When GaSn2 (Fm-3m, #225) is calculated with GGA-PBE (remark: doubtful), the density of states within about 0.2 eV of the Fermi energy is 0.633 states/eV per atom and the average electron speed at the Fermi level is 9.712 10⁵ m/s.